First-principles data

Calculations on Ag at the Σ13 (320)[001] symmetric tilt grain boundary in fcc Cu (most stable site, one solute atom per 0.69 nm²) with DFT (r2SCAN) yield a nearest Cu neighbor distance of the Ag solute of 2.70 angstrom, a Bader partial charge of the Ag impurity atom of -0.09 e and a Voronoi volume VV of solute Ag of 14.3 Å3.
With DFT (r2SCAN), we obtain for Ag at the Cu(111)/α-Al2O3(0001) coincidence interface with Al-terminated α-Al2O3 (preferred site, area per solute 0.72 nm², surface cell ratio 13:4, relative rotation 13.9°, residual Al2O3 strain -4.2% / -4.2%) (remark: an idealized interface, with no sites tried inside the Al2O3) a nearest Cu neighbor distance of the Ag solute of 2.62 angstrom, a nearest O neighbor distance of the Ag solute of 3.27 angstrom, a nearest Al neighbor distance of the Ag solute of 3.41 angstrom, a Bader partial charge of the Ag impurity atom of 0.00 e and a Voronoi volume VV of solute Ag of 15.7 Å3.